First-principles data

vanadium fluorophosphate (C2/c, #15) was studied in r2SCAN+U, where its formation energy per atom equals -2.6 eV per atom.
Within r2SCAN+rVV10, BaMnSe2 (P21/c) is found to have an average volume per atom of 29 Å^3/atom.
Within r2SCAN+rVV10, AuTl2Br4 (P4/mmm, #123) is found to have a hole effective mass in the ab plane of 1.5 m_0.
calcium metavanadate (C2/m, #12) was studied in r²SCAN, where its elastic stiffness C46 equals 15.8 GPa.